{"compound": "PrBO3", "space_group": "Pnma", "system": "Ge on B's site, in the growth that favours it most", "method": "r²SCAN with HSE06 band edges", "remark": "further charges may be stable", "defect formation energy of the +1 charge state for EF at the valence band edge [eV]": -0.70}